Within LDA (VWN), monoclinic ZrO2 (space group P21/c) (remark: doubtful: it includes the strain energy of another functional's geometry) is found to have a total energy with respect to the P42/nmc structure of -18.89 meV per atom.